Simulation summary

Pd6AuZn2 (space group Fmmm), (001) surface, 12.0 Å film by DFT-r2SCAN => surface energy σ 1.66 J m⁻²
tetragonal HfPd2Cu (space group I4/mmm), (100) surface, film thickness 5.9 Å by HISS+SOC (remark: doubtful: it includes the strain energy of another functional's geometry) => surface energy σ 2.06 J m⁻²
Sc6Cu5Zn (space group Cmmm), (010) surface, 6.8 Å film by SG4 (remark: doubtful: it includes the strain energy of another functional's geometry) => surface energy σ 1.50 J m⁻²
trigonal CdGeTeO6 (space group P312), (11-20) surface, film thickness 10.1 Å by HISS (remark: doubtful: it includes the strain energy of another functional's geometry) => surface energy σ 1.53 J m⁻²
cubic TiPdZn2 (space group F-43m), (110) surface, film thickness 8.6 Å by optB88-vdW (remark: doubtful: it includes the strain energy of another functional's geometry) => surface energy σ 1.61 J m⁻²
MnCoSn4 (space group I422), (100) surface, 6.4 Å film by DFT-PBEsol => surface energy σ 0.97 J m⁻²
cubic Cu3Si (tricopper silicide) (space group Pm-3m), (111) surface, film thickness 6.2 Å by PET-MAD-S 1.6 (machine-learned potential) => surface energy σ 1.16 J m⁻²
monoclinic Ti3V2N4 (space group C2/m), (001) surface, film thickness 12.4 Å by DFT-r2SCAN => surface energy σ 2.67 J m⁻²